Computed values

r2SCAN predicts that CaY5Pd6 [Immm] has a density of states at the Fermi energy of 0.51 per eV per atom. r2SCAN predicts that PdZnLa2O6 [R-3, #148] has a me* (∥ ab) of 1.5 m_0 and an electron effective mass me* along the c direction of 1.1 m_0. r2SCAN gives Ni4Sr2GeAs3 [P-4m2, #115] a lightness (L*) of 74, a CIELAB red-green coordinate a* of -1, a b* of 25 and a CIE 1976 a,b chroma of 25. r2SCAN gives GaCu2Sr2 [Immm, #71] a visible light transmittance of a 10 nm film of 41 %, a hyperbolic window width of 0.00 eV and a mean imaginary part of the interband dielectric function from 800 to 2500 nm of 33.